First-principles data

## a-Si3N4 with 4.3 NH2/nm² and 4.3 NH/nm², surface N atom (bonded to H and 2 Si, and to In of the adsorbate; 0.8 Å below the adsorbate-free surface's top heavy atom) beside reacted InMe3 (split into C2H6In (on N) and CH3 (on Si)), coverage 0.86 per nm²
r2SCAN on r2SCAN+rVV10 geometries results
remark: one small patch, and a learned potential made the glass; the surface is metastable, as it has a lower form; other products may be lower
Bader effective charge of nitrogen in the ground state: -1.89 e
atoms-in-molecules (AIM) charge on N with the core vacancy present and its charge counted: -1.54 e

## clean Cu(100), HfCl4 adsorbed on a full inhibitor layer of (dimethylamino)trimethylsilane (bound by SiMe3(NMe2) → SiC5H14N* + ½ H2; 2.0 per nm²), less one molecule per cell,, 1.01 nm² cell
rev-vdW-DF2//r2SCAN+rVV10 results
remark: not checked against measurements
adsorption energy for molecular (undissociated) adsorption, negative if favourable: -1.32 eV

## model ruthenium native oxide, disordered RuO2 on Ru(0001), OH density 3.8 per nm², reaction BuPO3H2 → O2P(OH)Bu* + H* (by O-H scission; BuPO3H2 = butylphosphonic acid), 1.57 nm² cell, gas at 10 Pa
transition-state theory on optB88-vdW//r2SCAN+rVV10 results
remark: r2SCAN+rVV10 missed its lab check on sticking probabilities; a lower path may exist; a lower, reacted state exists; a structure isn't fully relaxed; its electronic state is in doubt; one patch of a glass that a learned potential made
log k (base 10, k in s⁻¹) for the surface reaction from the adsorbed state at 250 °C: 10.0

## insertion reaction TaI5 + SiCl2 → Ta(SiCl2I)I4 in the gas phase
ωB97X-D3(BJ) results
remark: the bond is only partly broken in the product
S(products) − S(reactants) at 298 K and 1 bar: -181.5 J/(mol K)
zero-point vibrational energy contribution to the heat of reaction: 6.0 kJ/mol

## amorphous InGaZnO_x (In/Ga/Zn molar ratio 2/2/1), Ga atom (bonded to 4 O; 2.60 Å from the defect) at interstitial H (charge -1; as H on metal; nearest metals In at 1.7 Å, Ga at 2.5 Å, Ga at 2.6 Å, Zn at 3.2 Å and Ga at 3.3 Å)
HSE06 on r2SCAN geometries results
remark: such values missed their lab check; a learned potential made the glass; usually not the lowest form at this charge; includes a lasting rearrangement of the glass
⁷¹Ga QCC (C_Q): 17.7 MHz

## isolated neutral Mg–Cs atom pair, lowest electronic state found, relative to the separate atoms
scalar-relativistic PBE0 results
remark: not checked against measurements
interaction potential at an internuclear distance of 1.8 Å: 10.67 eV
interaction potential at an internuclear distance of 2 Å: 6.273 eV
interaction potential at an internuclear distance of 2.2 Å: 3.865 eV
interaction potential at an internuclear distance of 2.4 Å: 2.452 eV
interaction potential at an internuclear distance of 2.6 Å: 1.575 eV
interaction potential at an internuclear distance of 2.8 Å: 1.022 eV

## Cu2As (space group #129), (111) top surface, current in that plane and perpendicular to [1-10], single crystal with fully diffuse surfaces
r2SCAN + a Boltzmann size-effect model results
remark: not checked against measurements; its bulk resistivity comes from a calculation that missed its lab check
resistivity of a 5 nm wide square wire at 295 K: 43.6 μΩ cm
resistivity of a 10 nm wide square wire at 295 K: 29.6 μΩ cm
resistivity of a 20 nm wide square wire at 295 K: 22.7 μΩ cm

## wurtzite Al0.67Sc0.33N doped with 2.08% B on the cation sites, stress-free, one quasi-random Al31Sc16BN48 cell, lowest unconstrained path found for polarization reversal in 48 formula units
PBEsol results
remark: not checked against measurements
energy barrier for polarization reversal: 51.8 meV per formula unit

## β-carborundum, nitrogen–vacancy pair moving on the silicon sublattice, path: the lowest for long-range travel, charge -1
HSE06 results
remark: a rival form or path lies close; not checked against measurements
lowest principal value of the migration dipole tensor, P_saddle − ⟨P_ground⟩ with the ground state averaged over its orientations (positive when it dilates the lattice): -11.8 eV
intermediate principal value of the saddle-point elastic dipole tensor relative to the orientation-averaged ground state (positive = expansive): 19.1 eV
largest principal value of the saddle-point elastic dipole tensor relative to the orientationally averaged ground-state dipole tensor (positive for lattice expansion): 32.8 eV

## Mo3Pt2N (space group #213), r2SCAN structure
PBEsol + Boltzmann transport with a constant mean free path results
remark: the same calculation in r2SCAN missed its lab check
normal Hall coefficient at 295 K (low field, negative for n-type conduction): -12.4 ×10⁻¹⁰ m³/C

## oxygen vacancy in amorphous In–Ga–Zn–O (In:Ga:Zn = 2:3:1), mean over samples
HSE06 + transition-state theory with r2SCAN prefactors results
remark: a learned potential made the glass; not checked against measurements
log₁₀(D / cm² s⁻¹) at 100 °C for EF = E_CBM, including trapping at q = 0: -22.0
log₁₀(D / cm² s⁻¹) at 200 °C for EF = E_CBM, including trapping at q = 0: -17.6
log₁₀(D / cm² s⁻¹) at 300 °C for EF = E_CBM, including trapping at q = 0: -14.8
log₁₀(D / cm² s⁻¹) at 400 °C for EF = E_CBM, including trapping at q = 0: -12.8

## the reaction cyclo[C(CCHO)CCHCHCH]* → cyclo[C(CCO)CCHCHCH]* + H* on Rh(211)
rev-vdW-DF2 results
remark: not checked against measurements
reaction energy for separately adsorbed reactants and products: -0.05 eV